According to HSE06 on r²SCAN geometries, a Ga atom (bonded to 5 O; 3.29 Å from the defect) at an O vacancy holding one H (charge -1; as H on metal; the missing O was bonded to 2 Ga and 1 Zn; nearest metals Ga at 1.7 Å, Zn at 2.0 Å, Ga at 2.5 Å, Zn at 3.0 Å and Ga at 3.1 Å) in amorphous GaZnO_x (Ga/Zn = 2/1) (remark: such values missed their lab check; a learned potential made the glass; metals trap two of the electrons) has a ⁷¹Ga quadrupolar coupling constant C_Q of 11.1 MHz. At the r2SCAN meta-GGA level, a Ga atom (bonded to 4 O; 3.37 Å from the defect) at interstitial H (charge -1; as H on metal; nearest metals Ga at 1.5 Å, Ga at 2.6 Å, Ga at 3.4 Å, Ga at 3.4 Å and Ga at 3.5 Å) in amorphous Ga2O3 (a-Ga2O3) (remark: such values missed their lab check; a learned potential made the glass; usually not the lowest form at this charge) shows a ⁷¹Ga quadrupolar coupling constant C_Q of -23.7 MHz and a η (EFG) of 0.46. At the r2SCAN meta-GGA level, a Ga atom (bonded to 5 O; to 4 O without the defect; 3.91 Å from the defect) at interstitial H (charge -1; as H on metal; nearest metals Ga at 1.7 Å, In at 1.9 Å, Ga at 3.0 Å, Ga at 3.3 Å and In at 3.3 Å) in amorphous In-Ga oxide (In:Ga = 1:2) (remark: such values missed their lab check; a learned potential made the glass; usually not the lowest form at this charge) shows a ⁷¹Ga quadrupolar coupling constant C_Q of -21.6 MHz and a η (EFG) of 0.74. According to LAK on r²SCAN geometries, a Ga atom (bonded to 4 O; 3.28 Å from the defect) at interstitial H (charge +1; as a hydroxyl; nearest metals Ga at 2.2 Å, Zn at 2.4 Å, Ga at 2.7 Å, In at 2.8 Å and In at 2.9 Å) in In-Ga-Zn oxide (amorphous, 1:4:1 metal atomic ratio) (remark: such values missed their lab check; a learned potential made the glass) has a ⁷¹Ga quadrupolar coupling constant C_Q of 10.5 MHz. According to HSE06 on r²SCAN geometries, a Ga atom (bonded to 4 O; 3.98 Å from the defect) at interstitial H (charge -1; as a hydroxyl; nearest metals Ga at 2.3 Å, Ga at 2.4 Å, Ga at 2.4 Å, Zn at 2.7 Å and Ga at 3.1 Å) in amorphous GaZnO_x (Ga/Zn = 5/1) (remark: such values missed their lab check; a learned potential made the glass; metals trap two of the electrons; includes a lasting rearrangement of the glass; the sign means little, as η is near 1) has a ⁷¹Ga quadrupolar coupling constant C_Q of 16.7 MHz. At the r2SCAN meta-GGA level, a Ga atom (bonded to 5 O; 3.92 Å from the defect) at an O vacancy (charge +2; the missing O was bonded to 1 In and 2 Ga; nearest metals Ga at 2.1 Å, Ga at 2.4 Å, In at 2.5 Å, Ga at 3.6 Å and Ga at 3.6 Å) in amorphous InGaO_x (In/Ga = 1/5) (remark: such values missed their lab check; a learned potential made the glass; includes a lasting rearrangement of the glass; the sign means little, as η is near 1) shows a ⁷¹Ga quadrupolar coupling constant C_Q of 13.0 MHz and a η (EFG) of 0.92. At the r²SCAN with semicore states level, a Ga atom (bonded to 4 O at 1.77 to 1.90 Å) in amorphous InGaO_x (In/Ga = 1/1) (quenched, defect-free, sample ID 5) (remark: such values missed their lab check; a learned potential made the glass) shows a ⁷¹Ga quadrupolar coupling constant C_Q of 27.0 MHz. At the LAK on r²SCAN geometries level, a Ga atom (bonded to 4 O; 3.35 Å from the defect) at an O vacancy (charge +2; the missing O was bonded to 1 Ga and 3 Zn; nearest metals Ga at 2.2 Å, Zn at 2.7 Å, Zn at 2.8 Å, Zn at 2.8 Å and Zn at 3.1 Å) in amorphous Ga-Zn oxide (Ga:Zn = 1:1) (remark: such values missed their lab check; a learned potential made the glass; includes a lasting rearrangement of the glass) shows a ⁷¹Ga quadrupolar coupling constant C_Q of 9.8 MHz. According to LAK on r²SCAN geometries, a Ga atom (bonded to 4 O; 3.45 Å from the defect) at an O vacancy holding one H (charge -1; as H on metal; the missing O was bonded to 1 In and 2 Ga; nearest metals Ga at 1.8 Å, In at 2.4 Å, Ga at 2.8 Å, In at 3.4 Å and Ga at 3.5 Å) in In-Ga-Zn oxide (amorphous, 3:2:1 metal atomic ratio) (remark: such values missed their lab check; a learned potential made the glass; it may ionize in a larger cell; metals trap two of the electrons, and in HSE06 such forms are almost never as stable as charge +1) has a ⁷¹Ga quadrupolar coupling constant C_Q of -9.6 MHz. At the HSE06 on r²SCAN geometries level, a Ga atom (bonded to 4 O; 3.09 Å from the defect) at an O vacancy with one H 2.6 Å away (charge -1; as H on metal; the missing O was bonded to 3 In; the metals nearest to the vacant site are In at 1.5 Å, In at 2.0 Å, In at 2.3 Å, Ga at 3.1 Å and Zn at 3.2 Å) in In-Ga-Zn oxide (amorphous, 2:3:1 metal atomic ratio) (remark: such values missed their lab check; a learned potential made the glass; metals trap two of the electrons, and in HSE06 such forms are almost never as stable as charge +1) shows a ⁷¹Ga quadrupolar coupling constant C_Q of -14.9 MHz.